Zr2TiPtS8 (P2/m), +1.2% uniaxial strain along [010] by r²SCANh → theoretical bandgap 1.24 eV
Nb2W2S7Se (P3m1) by GFN1-xTB (tight binding) → density of states within about 0.4 eV of the Fermi energy 0.551 states/eV per atom